Calculated properties

crystal	symmetry	system	method	remark	result
amorphous form of InGaZnO4	-	O atom (bonded to 1 In and 2 Ga; to 1 In, 2 Ga and 1 Zn without the defect; 2.49 Å from the defect) at an O vacancy (charge 0; the missing O was bonded to 2 In, 1 Ga and 1 Zn; nearest metals In at 2.0 Å, In at 2.1 Å, Ga at 2.4 Å, Zn at 2.4 Å and In at 3.2 Å)	HSE06 on r²SCAN geometries	such values missed their lab check; a learned potential made the glass	¹⁷O quadrupole coupling C_Q (eQV_zz/h) 4.46 MHz
Ru at the Σ9 symmetric tilt GB in fcc Cu with boundary plane (221) and tilt axis [1-10]	-	1.3 solute atoms/nm²	RPBE	the same calculation in r2SCAN missed its lab check; the solute's site lies off the boundary plane	segregation energy at the most stable site, relative to the most stable site in bulk Cu (negative = bound) 0.03 eV
clean Ru(0001)	-	reaction [C2H3O2]* + AlMe3 → Me* + [C2H3O2]AlMe2* (AlMe3 = trimethylaluminium) at a full inhibitor layer of acetic acid (bound by AcOH → C2H3O2* + ½ H2; 7.6 per nm²), 1.57 nm² surface unit cell, gas-phase pressure of 10 Pa	transition-state theory on r²SCAN+rVV10	not checked against measurements; with estimated vibrations	Arrhenius activation energy at 250 °C, relative to the adsorbed state 1.59 eV; log10(ν / s⁻¹) of the reaction out of the adsorbed state at 250 °C 13.1; log10 of the rate constant from the adsorbed state in s⁻¹ at 250 °C -2.2; log10 of the gross forward rate per site in s⁻¹ at 250 °C, not corrected for the reverse reaction -8.1
amorphous SiO2 film surface with an areal OH density of 4.1/nm²	-	reaction CHO2* + H2O → HCOOH + OH* at a full inhibitor layer of HCOOH (bound by HCOOH + OH* → CHO2* + H2O; 4.1 per nm²), A = 1.45 nm² per cell	HSE06-D3(BJ)//r²SCAN+rVV10	r2SCAN+rVV10 missed its lab check on layers' densities and losses; one patch of a glass that a learned potential made; the reference surface relaxed to a lower form; the slab has a lower form	ETS − EIS, with the adsorbed state as initial state (IS) 0.38 eV; apparent activation energy relative to the separated reactants -0.17 eV; reaction energy to the adsorbed products, relative to the separated reactants -0.77 eV; net reaction energy with reactants and products at infinite separation -0.29 eV; reaction energy for desorption of the gaseous product 0.48 eV
silicon	-	complex formed by substitutional platinum and substitutional aluminum, charge 0, spin 1/2, about C1 symmetry, nucleus: Si with 4 Si at 2.34 to 2.35 Å, 6.12 Å from the atom with the most spin, mean of 2 alike	HSE06	-	Voronoi spin population of the atom 0.037 electrons; spin-up minus spin-down s occupation in the atom's PAW sphere 0.003 electrons; site-projected net spin of p character (PAW sphere) 0.014 electrons; Nd↑ − Nd↓ in the atom's PAW sphere 0.002 electrons
rutile TiO2	-	(100) film at -1% biaxial strain, space group Pnnm, the ideal rutile cell's axes, single domain at 0 K and fixed strain	PBEsol	the same calculation in r2SCAN+rVV10 missed its lab check; its symmetry isn't settled; undoped rutile TiO2 comes out much too soft	average static dielectric constant 371; static εr perpendicular to the film surface 366; static κ along the a axis 366; static εr along b 238; εc(0) 510
monoclinic gallium oxide	-	tungsten-on-gallium substitution, 4i Wyckoff site, 6 O neighbours, mean distance 2.00 Å	r2SCAN	the spin is unsure	W local moment for q = 0 (PAW sphere) 2.55 μB
baddeleyite-type hafnium oxide	-	carbon interstitial, total spin moment of 1 μB in the +3 charge state and 0 μB in the +2 charge state, with a metastable structure in the +2 charge state	r2SCAN	one charge is never the lowest (negative U); such barriers missed their lab check, and real ones can be far lower	classical electron trapping barrier from configuration-coordinate potential energy curves, defect charge +3 before capture 0.34 eV; Marcus-theory energy barrier to electron capture, initial charge +3 0.21 eV
p(2×1)-O/Mo(110) (0.5 ML, threefold hollow)	-	Si atom (bonded to H and 3 C) of intact adsorbed SiHMe3, adsorbed at a surface density of 0.89 × 10¹⁴ per cm²	RPBE ΔSCF on r²SCAN+rVV10 geometries	its lab check passed, but had no case like this; at best metastable, as a reacted form is lower	binding energy Eb of the silicon 2p3/2 level with respect to the Fermi energy after calibration to one experimental line 100.25 eV
alpha-alumina	R-3c	carbon-on-aluminum substitution, minimum-energy configuration at every charge state	DD-r²SCAN	not checked against measurements	min eig(Pij), elastic dipole tensor, q = +1, EF − E_VBM = 0 (positive for expansion) -3.4 eV; second-largest principal value of the elastic dipole tensor Pij at q = +1 with the Fermi level at the valence band edge (positive sign for expansion) -3.4 eV; maximum principal elastic dipole, charge +1, EF − E_VBM = 0 (positive for expansion) 15.7 eV
polar Pca2₁ ZrO2 with cation-site fractions of 6.25% Sc and 6.25% Nb	-	zero pressure, single Zr28Sc2Nb2O64 SQS realization, uniform (no nucleation or domain walls) switching via Pbcm with through-plane O displacement past the cations	PBEsol	not checked against measurements	polarization reversal barrier 127.0 meV per formula unit; E_reversed − E_initial (dopants fixed in place) 0.8 meV per formula unit; spontaneous polarisation along c, taken as half the switched charge 66.5 μC/cm²
B20 ruthenium monosilicide	-	titanium interstitial	HSE06	a lower state may be missing; the guest may have taken a host atom's site; a further charge may be stable; a charge may not be stable; this method missed its lab check	maximum stable charge state, q_max 2 e
gas-phase ion-pair formation e⁻ + GaMe2(OCH2CF3) → GaMe(OCH2CF3)⁺ + CH3⁻ + e⁻	-	-	r²SCAN-D4//ωB97X-D3(BJ)	not checked against measurements	thermochemical threshold Eth(0 K) 9.67 eV